DFT results

With PBEsol, we obtain for In3GaAs2Sb2 (Cm) a bulk modulus of 52 GPa.
With LDA, we obtain for cubic perovskite lithium barium hydride a mean electronic relative permittivity of 5.453, a long-wavelength refractive index (mean over directions) of 2.335 and a birefringence (extraordinary less ordinary index) of 0.000.